Calculated properties

crystal  case  theory  remark  result
RuO(chd) adsorbed on Ru(10-15) precovered with 11.8 O per nm²  1.35 nm² cell, chd: 1,3-cyclohexadiene  r2SCAN+rVV10//rev-vdW-DF2  the same calculation in rev-vdW-DF2 missed its lab check on clean surfaces; the layer rearranges into a higher form than its reference, and a lower one may exist; an adsorbed state may be short-lived; the search may have missed a lower arrangement of the layer  ΔEf [Ru(s), CH4(g), H2O(g), H2(g) reference] 7.53 eV
V_C near the interface in SiO2/4H-SiC model 3, with SiO2 on both polar faces  3.8 Å into the 4H-SiC from interface 1, the Si face, (0001), of 4H-SiC against SiO2, at a site bonded to 4 Si, Fermi level at the VBM of 4H-SiC, against graphite  HISS  one site in one model; not checked against measurements  E_form(q = +2) 1.59 eV; E_form(q = +1) 3.19 eV; E_form(q = 0) 4.97 eV; E_form(q = -1) 8.08 eV; E_form(q = -2) 11.23 eV
Ir(C2H4)2Cp adsorbed on Ir(111) precovered with 3.7 NH per nm²  1.61 nm² cell  r2SCAN+rVV10//rev-vdW-DF2  the same calculation in rev-vdW-DF2 missed its lab check on clean surfaces; the layer has a lower arrangement that the search missed; the search may have missed a lower arrangement of the layer  formation energy (against Ir(C2H4)2Cp(g)) -1.14 eV
interstitial O near the interface of ZrO2/SiO2 on Si(001)  0.6 Å into the Si from interface 1, the upper (001) face of Si against SiO2, bonded to 2 Si at charge 0, Fermi level at the VBM of Si, against O2 molecules  HISS  one site in one model; the defect moves or rebonds away from this site; not converged with the cell's size; not checked against measurements  E_form(q = 0) -4.81 eV